Computed values

PBEsol run on WSSe, sheet, -0.8% biaxial strain in its plane finished: calculated band gap Eg = 1.77 eV